Calculations on a Fe_{Si} center in chalcopyrite MgSiAs2 (I-42d) (1 out of 8) with MS-PBEl yield a net spin magnetization integrated over the cell of 4 Bohr magnetons and a largest on-site spin moment of 3.236 Bohr magnetons.
With r²SCAN+rVV10, we obtain for a Ta_{Li} (q = 0) center in LiTaIrAl (F-43m) (supercell size: 32 atoms) (remark: doubtful: the moment doesn't fit the electron count, so bands are partly filled on this k-mesh) a net spin magnetization integrated over the cell of 2.173 Bohr magnetons and a largest on-site spin moment of 0.791 Bohr magnetons.
With GGA-PBEsol, we obtain for a V_{Zn} (q = 0) center (site 2 of 2) in ScZn2SbO6 (R3) (supercell size: 40 atoms) a net spin magnetization integrated over the cell of 2 Bohr magnetons and a largest on-site spin moment of 0.166 Bohr magnetons.
With GGA-PBEsol, we obtain for a Ti_{La} center in La2Sn2O7 pyrochlore (1 out of 8) (remark: doubtful: the moment doesn't fit the electron count, so bands are partly filled on this k-mesh) a net spin magnetization integrated over the cell of 0.889 Bohr magnetons and a largest on-site spin moment of 0.588 Bohr magnetons.
With r²SCAN, we obtain for a Cu_{i} (q = 0) center in KBaVF6 (P3m1) (supercell size: 27 atoms) a net spin magnetization integrated over the cell of 7 Bohr magnetons and a largest on-site spin moment of 2.020 Bohr magnetons.
With GGA-PBEsol, we obtain for Al substituting for Mn in LiMnPO4 (Cmcm) (1 in 4) (remark: not the ground state) a net spin magnetization integrated over the cell of 14 Bohr magnetons and a largest on-site spin moment of 4.058 Bohr magnetons.
With GGA-PBEsol, we obtain for a Zn_{Co} center in L12 CoPt3 (1 out of 8) (remark: doubtful) a net spin magnetization integrated over the cell of 19.18 Bohr magnetons.
With r²SCAN+rVV10, we obtain for a V_{F} (q = 0) center (2-fold site) in CsPb2F5 (I4/mmm) (supercell size: 32 atoms) a net spin magnetization integrated over the cell of 1 Bohr magnetons.
With mBEEF, we obtain for a neutral Ca interstitial in CaY2Se4 (P2/m) (28-atom cell) (remark: doubtful) a net spin magnetization integrated over the cell of 0.334 Bohr magnetons and a largest on-site spin moment of 0.033 Bohr magnetons.
Calculations on a P_{O} center in trigonal silver fulminate (AgNCO) (1 out of 6) with AM05 (remark: doubtful) yield a net spin magnetization integrated over the cell of 0.500 Bohr magnetons and a largest on-site spin moment of 0.219 Bohr magnetons.
Calculations on a neutral Cu interstitial in Cs2Cu3HfF12 (R-3m) (36-atom cell) with r²SCAN (remark: not the ground state; doubtful) yield a net spin magnetization integrated over the cell of 5 Bohr magnetons.
Calculations on an Ag_{Rh} center in Rh2Pd13 (P-1) (1 out of 4) with r²SCAN (remark: doubtful: a missing or small moment may come from starting with too little spin, or none) yield a net spin magnetization integrated over the cell of 0.006 Bohr magnetons and a largest on-site spin moment of 0.009 Bohr magnetons.
Calculations on an Au_{Sc} center in wolframite-type ScNbO4 (1 out of 4) with SOGGA yield a net spin magnetization integrated over the cell of 1.999 Bohr magnetons and a largest on-site spin moment of 0.844 Bohr magnetons.
Calculations on As substituting for Te in CdHg3Se3Te (R3m) (1 in 4) with PBEsol+D3(BJ) (remark: doubtful) yield a net spin magnetization integrated over the cell of 0.005 Bohr magnetons and a largest on-site spin moment of 0.001 Bohr magnetons.
Calculations on Cl substituting for O in H2Cu3O2F4 (P21/c) (1 in 8) with r²SCAN+rVV10 (remark: not the ground state) yield a net spin magnetization integrated over the cell of 11 Bohr magnetons and a largest on-site spin moment of 0.744 Bohr magnetons.
Calculations on a S_{P} center (site 2 of 2) in CsP2H3O6 (P-1) (1 out of 4) with HLE17 yield a net spin magnetization integrated over the cell of 1 Bohr magnetons and a largest on-site spin moment of 0.186 Bohr magnetons.
Calculations on a V_{Mn} (q = 0) center in MnCO3 (P2/c) (supercell size: 40 atoms) with r²SCAN+rVV10 (remark: not the ground state) yield a net spin magnetization integrated over the cell of 33 Bohr magnetons and a largest on-site spin moment of 4.404 Bohr magnetons.
Calculations on a Si_{P} center in SnP2O6F2 (P-3) (1 out of 6) with LDA yield a net spin magnetization integrated over the cell of 1.001 Bohr magnetons and a largest on-site spin moment of 0.164 Bohr magnetons.
Calculations on a Mn_{Fe} center in MgFe2O4 (P2/m) (1 out of 8) with revPBE0 yield a net spin magnetization integrated over the cell of 1 Bohr magnetons and a largest on-site spin moment of 3.997 Bohr magnetons.
Calculations on a Mn_{Ag} (q = 0) center (4-fold site) in Ag2MnCl5 (P1) (supercell size: 32 atoms) with r²SCAN yield a net spin magnetization integrated over the cell of 22 Bohr magnetons and a largest on-site spin moment of 4.483 Bohr magnetons.
Calculations on a V_{In} (q = 0) center (site 2 of 2) in ordered In0.6Al0.4N (Imm2) (supercell size: 30 atoms) with r²SCAN+rVV10 yield a net spin magnetization integrated over the cell of 3 Bohr magnetons and a largest on-site spin moment of 0.664 Bohr magnetons.
With vdW-DF2, we obtain for a V_{Zn} (q = 0) center (site 2 of 3) in Mg3Cd2Zn3O8 (P3m1) (supercell size: 48 atoms) (remark: doubtful: the moment doesn't fit the electron count, so bands are partly filled on this k-mesh) a net spin magnetization integrated over the cell of 1.585 Bohr magnetons and a largest on-site spin moment of 0.294 Bohr magnetons.
With r²SCAN, we obtain for a Fe_{Rh} center in Li3RhH4 (Cmcm) (1 out of 8) a net spin magnetization integrated over the cell of 1 Bohr magnetons and a largest on-site spin moment of 1.396 Bohr magnetons.
With OFR2, we obtain for a W_{Mo} center in VMoO5 (P4/n) (1 out of 4) (remark: doubtful) a net spin magnetization integrated over the cell of 3.781 Bohr magnetons.
With r²SCAN, we obtain for a Be_{Si} center (site 2 of 2) in SiO2 (P212121) (Be doping level: 6.25%) a net spin magnetization integrated over the cell of 2 Bohr magnetons and a largest on-site spin moment of 0.392 Bohr magnetons.
With GGA-PBEsol, we obtain for a neutral Al vacancy in Y2ScAlN4 (I-4) (40-atom cell) (remark: doubtful: the moment doesn't fit the electron count, so bands are partly filled on this k-mesh) a net spin magnetization integrated over the cell of 2.848 Bohr magnetons and a largest on-site spin moment of 0.263 Bohr magnetons.
With r²SCAN+D3(BJ), we obtain for a neutral Li interstitial in Sr2YAsO6 (R-3) (30-atom cell) a net spin magnetization integrated over the cell of 1 Bohr magnetons and a largest on-site spin moment of 0.240 Bohr magnetons.
With LDA, we obtain for a Cl_{O} center (site 2 of 2) in NaFeO2 (Pc) (1 out of 16) (remark: doubtful: the moment doesn't fit the electron count, so bands are partly filled on this k-mesh) a net spin magnetization integrated over the cell of 0.854 Bohr magnetons and a largest on-site spin moment of 3.534 Bohr magnetons.
With LDA, we obtain for a V_{La} (q = 0) center in La2SeF2Cl2 (R-3m) (supercell size: 28 atoms) (remark: doubtful: the cell, or its vacuum, may be too small for this result) a net spin magnetization integrated over the cell of 1 Bohr magnetons and a largest on-site spin moment of 0.677 Bohr magnetons.
With TPSS, we obtain for a Re_{In} center in InVO4-V (1 out of 4) a net spin magnetization integrated over the cell of 4 Bohr magnetons and a largest on-site spin moment of 1.615 Bohr magnetons.
Calculations on an Al_{Si} (q = 0) center in pyrope (Mg3Al2Si3O12) (supercell size: 80 atoms) with optB86b-vdW yield a net spin magnetization integrated over the cell of 0.999 Bohr magnetons and a largest on-site spin moment of 0.087 Bohr magnetons.
Calculations on an As_{Se} center (next to 4 Cd) in BeCd4Se5 (I-4) (1 out of 15) with r²SCAN yield a net spin magnetization integrated over the cell of 0.999 Bohr magnetons and a largest on-site spin moment of 0.314 Bohr magnetons.